Computed values

K2TiH6 [P-62m] by WC → c13 10.35 GPa, c33 122.5 GPa, c44 20.87 GPa, Voigt-Reuss-Hill Poisson ratio ν_VRH 0.229, longitudinal wave speed c_L in a polycrystal 5.964 km/s, transverse wave speed c_T in a polycrystalline solid 3.535 km/s